DFT results

GaIr5Mg2B2 (space group P4/mbm), after r2SCAN structural relaxation by LAK => ballistic conductance per unit area across the (001) plane 0.536 ×10¹⁵ S/m², ballistic conductance per unit area across the (100) plane 0.365 ×10¹⁵ S/m², ballistic conductance per unit area across the (110) plane 0.339 ×10¹⁵ S/m², ballistic conductance per unit area across the (101) plane 0.528 ×10¹⁵ S/m², ballistic conductance per unit area across the (111) plane 0.520 ×10¹⁵ S/m²